Simulation summary

[PBE+D3] SnCdO3 (C2/m, #12): cell volume per atom = 14 Å³ per atom
[GGA-PBEsol] In4GaAs5 (R3m): cell volume per atom = 27 Å³ per atom
[PET-OMAD-S (machine-learned potential)] ordered CaInSb0.5As0.5 (Pm, #6): cell volume per atom = 29 Å³ per atom
[GGA-PBEsol] Ga3ScAl2N6 (P31m): cell volume per atom = 11 Å³ per atom